Calculations on C on the O site near the a-SiO$_2$/a-InGaZnO$_4$ heterointerface (interface model 2) (3.4 Å into the amorphous InGaZnO4 from interface 2) with HISS (remark: one site in one model; a metastable level in HSE06; the glass itself may hold the carrier; includes a wider rearrangement of the stack; the same calculation in HSE06 missed its lab check) yield a transition level above valence band of amorphous InGaZnO4 (+1/0) of 3.13 eV and a transition level above valence band of amorphous InGaZnO4 (0/-1) of 2.97 eV.